Simulation summary

A (10-10)-oriented surface of intermetallic CaLa₂Ag₆ [P6/mmm, no. 191] (21.4-Å-thick slab) was studied in mBEEF (remark: doubtful: it includes the strain energy of another functional's geometry), where its surface energy per unit area equals 0.83 J m⁻². The (10-10) surface of Cs2BiF6 [P-3m1] (5.6 Å film) was studied in DFT-r2SCAN, where its surface energy per unit area equals 0.19 J m⁻². A (11-20)-oriented surface of CdHg₃S₂Te₂ [R3m, no. 160] (8.7-Å-thick slab) was studied in DFT-r2SCAN, where its surface energy per unit area equals 0.12 J m⁻². A (001)-oriented surface of orthorhombic perovskite SrNbO₃ (11.3-Å-thick slab) was studied in DFT-PBEsol, where its surface energy per unit area equals 1.40 J m⁻². A (11-20)-oriented surface of intermetallic MgZnGa [P-6m2, no. 187] (6.5-Å-thick slab) was studied in HSEsol (remark: doubtful: it includes the strain energy of another functional's geometry), where its surface energy per unit area equals 0.93 J m⁻². A (010)-oriented surface of intermetallic Ti₅TaCo₆ [Cmmm, no. 65] (18.8-Å-thick slab) was studied in DFT-r2SCAN (remark: doubtful), where its surface energy per unit area equals 2.31 J m⁻². Within DFT-PBEsol, a (110)-oriented surface of intermetallic EuHg [Pm-3m, no. 221] (10.7-Å-thick slab) is found to have a surface energy per unit area of 0.72 J m⁻². A (100)-oriented surface of indium gallium aluminum telluride (In₂GaAlTe₄) [C2, no. 5] (7.0-Å-thick slab) was studied in r2SCAN+rVV10+SOC (remark: doubtful: it includes the strain energy of another functional's geometry), where its surface energy per unit area equals 0.40 J m⁻². Within DFT-PBEsol, the (11-20) surface of HfTi2C2 [R-3m] (4.7 Å film) is found to have a surface energy per unit area of 3.05 J m⁻². Within EAM (force field), a (110)-oriented surface of intermetallic Ta₂WCu [P4/mmm, no. 123] (4.6-Å-thick slab) is found to have a surface energy per unit area of 2.13 J m⁻². Within DFT-PBEsol, the (100) surface of AgZnPS4 [I-4] (5.7 Å film) is found to have a surface energy per unit area of 0.27 J m⁻². Within PET-OMat-S (machine-learned potential), a (010)-oriented surface of Cd₂HgSeTe₂ [Cmc2₁, no. 36] (3.9-Å-thick slab) is found to have a surface energy per unit area of 0.13 J m⁻². Within DFT-HSE06, a (100)-oriented surface of sodium aluminum iodide (NaAlI₄) [I-4, no. 82] (7.1-Å-thick slab) is found to have a surface energy per unit area of 0.01 J m⁻². Within r2SCAN+D3(BJ), the (100) surface of In4GaP5 [I-4m2] (8.2 Å film) is found to have a surface energy per unit area of 0.87 J m⁻². A (11-20)-oriented surface of strontium lanthanum telluride (Sr₂LaTe₃) [P-3m1, no. 164] (9.2-Å-thick slab) was studied in DFT-HSE06 (remark: doubtful: it includes the strain energy of another functional's geometry), where its surface energy per unit area equals 0.64 J m⁻². Within PET-MAD-S 1.6 (machine-learned potential), a (010)-oriented surface of cadmium zinc sulfide (CdZnS₂) [Cm, no. 8] (7.9-Å-thick slab) is found to have a surface energy per unit area of 0.46 J m⁻². Within DFT-r2SCAN, a (010)-oriented surface of HgZn₄SeTe₄ [Cm, no. 8] (8.6-Å-thick slab) is found to have a surface energy per unit area of 0.26 J m⁻². A (10-11)-oriented surface of intermetallic LaY₄Al₂ [R-3m, no. 166] (13.5-Å-thick slab) was studied in DFT-r2SCAN, where its surface energy per unit area equals 1.02 J m⁻². A (100)-oriented surface of intermetallic MgNi₆In₅ [C2/m, no. 12] (13.1-Å-thick slab) was studied in SevenNet-l3i5 (machine-learned potential), where its surface energy per unit area equals 0.76 J m⁻². A (100)-oriented surface of intermetallic ScZr₂Zn₅ [I4/mmm, no. 139] (8.9-Å-thick slab) was studied in DFT-r2SCAN, where its surface energy per unit area equals 1.56 J m⁻². Within PET-OMat-S (machine-learned potential), a (001)-oriented surface of intermetallic MnCo₈ [I4/mmm, no. 139] (3.5-Å-thick slab) is found to have a surface energy per unit area of 2.48 J m⁻². Within DFT-PBEsol, a (100)-oriented surface of zirconium manganese phosphide (ZrMn₂P₂) [I4/mmm, no. 139] (7.6-Å-thick slab) (remark: doubtful) is found to have a surface energy per unit area of 2.75 J m⁻². A (110)-oriented surface of intermetallic Ba₂SrZn [P4mm, no. 99] (11.4-Å-thick slab) was studied in vdW-DF2 (remark: doubtful: it includes the strain energy of another functional's geometry), where its surface energy per unit area equals 0.32 J m⁻². A (010)-oriented surface of rubidium potassium carbide (RbKC₂) [Pnma, no. 62] (5.7-Å-thick slab) was studied in PET-MAD-S 1.6 (machine-learned potential), where its surface energy per unit area equals 0.26 J m⁻².